Compound, Space group, Case, Method, Surface energy γ [J m⁻²]
SrPdCuAsSb (100) surface, No. 129, film thickness 9.0 Å, DFT (PBEsol), 0.77